Crystal  Space group  System  Method  Remark  Result
Zr3C2N  I4/mmm  -  HSE06  -  volume 13 Å³ per atom
AuCuSn intermetallic  Imm2, no. 44  -  vdW-DF3-opt2  -  density of states within about 0.4 eV of the Fermi level 0.343 states/eV per atom
SrNiZnGe2 (strontium nickel zinc germanide)  I4mm, no. 107  -  MACE-MPA-0 (machine-learned potential)  -  bulk modulus 68 GPa
MoAl2Cu intermetallic  P4/mmm, no. 123  -  r2SCAN  doubtful  mean Fermi velocity 5.735 10⁵ m/s
Cu3PtNi2 intermetallic  P3m1, no. 156  -  r2SCAN  without LO-TO splitting  highest zone-center phonon 283 cm⁻¹
In3Al2N3P2  R3m  -  PBEsol  without LO-TO splitting  highest zone-center phonon 698 cm⁻¹
4H-silicon carbide  -  -1.5% biaxial strain in the (10-10) plane  AM05  -  energy relative to the unstrained cell 8.042 meV/atom; mean in-plane stress, positive in tension -8.428 GPa
Ba2CaAu intermetallic  P4/mmm, no. 123  -  AM05  -  volume 40 Å³ per atom